DFT results

Within r²SCAN+D3(BJ)-ATM+SOC, the (010) surface plane of Cd3Se2Te (space group Fdd2) (19.8 Å film) (remark: doubtful: it includes the strain energy of another functional's geometry) is found to have a surface energy of 0.39 J/m².